| Formula | Symmetry | Method | Bulk modulus B0 [GPa] | lab value |
|---|---|---|---|---|
| spinel In₂ZnO₄ | - | LDA | 165 | - |
| rock-salt InN | Fm-3m | r2SCAN | 185 | bulk modulus = 163 GPa (rock-salt, high-pressure phase, zero-pressure value, energy-dispersive XRD) |